First-principles data

A sheet of Hf2Pt2Se3S5 was studied in DFT-LDA (remark: doubtful: it includes the strain energy of another functional's geometry), where its enthalpy of formation equals -0.97 eV per atom.
Within MACE-MPA-0 (machine-learned potential), a Si(001) slab (16.3 Å film, hydrogen-capped) is found to have a surface energy γ relative to the bulk crystal and gas-phase H₂ of 0.525 J/m2.
a monoclinic AlAs₂In₄Sb₃(010) slab in Cm (8.9 Å film) was studied in PBE+D3(BJ), where its calculated E_g (direct) equals 1.057 eV.
Within GGA-PBE, an orthorhombic Sn₂Zr(010) slab in Fddd (12.1 Å film) is found to have a specific surface energy of 1.08 J/m2.
Within HSE06@PBE, monoclinic C₆Ge₂SiSn₃ in Cm is found to have a calculated E_g (direct) of 2.413 eV.
A slab model of the (001) surface of BiLu (about 12 Å thick, with P for the outermost Bi) was studied in GGA-PBE, where its calculated band-gap energy equals 0.00 eV.
Within GGA-PBE, a nitrogen substitutional on carbon (next to 3 Nb and 3 Ti) in trigonal Al₂C₂Nb₃Ti in P3m1 (1 in 8) is found to have a substitution energy of -1.27 eV.
A selenium substitutional on arsenic (next to 2 Ga and 2 In) in tetragonal As₃GaIn₂ in I4̄m2 (1 in 15) was studied in GGA-PBE (remark: doubtful: it includes the strain energy of another functional's geometry), where its substitution energy equals -0.02 eV.
Within GGA-PBE, a beta-Ge₃N₄(0001) slab (7.7 Å film) (remark: doubtful: it includes the strain energy of another functional's geometry) is found to have a specific surface energy of 1.98 J/m2.
Within r²SCAN, the (101) surface of C16 Zr2Ni in I4/mcm (6.1 Å film) is found to have a vacuum work function of 3.56 eV.
A two-dimensional structure of monoclinic Bi₂Sb₄Se₃Te₆ in C2/m (1 layer) was studied in PBEsol+D3(BJ), where its calculated band-gap energy equals 0.79 eV.
A neutral sulfur vacancy defect (site 3 of 4) in monoclinic MgS₄SeZn₄ in Cm (30-atom cell) was studied in GGA-PBEsol, where its average outward breathing displacement of the defect's nearest neighbours equals -0.231 Å and its max. displacement of host atoms equals 0.535 Å.